First-principles data

## K3HBrCl (P2_1/m)
r2SCAN+rVV10 results
computed E_g (direct): 4.22 eV

## C8H10Cl2N6Zn (C2/c)
r2SCAN+rVV10 results
computed E_g (direct): 2.30 eV

## K2Cr2HAsO10 (P3_221)
r2SCAN results
computed E_g (direct): 3.12 eV

## Eu2GeI6 (P-31m)
HSE06 results
computed E_g (direct): 3.09 eV
computed E_gap with SO coupling: 2.73 eV

## Fe2Te4O11 (P2_1/c)
r2SCAN+U results
computed E_g (direct): 2.53 eV
computed E_gap with SO coupling: 2.51 eV

## Zn4MnS5 (Cm)
r2SCAN results
computed E_g (direct): 2.58 eV

## TlCeMgBr6 (P-31c)
HSE06 results
computed E_g (direct): 4.52 eV

## CaNpP2 (R-3m)
HSE06 results
computed E_g (direct): 1.13 eV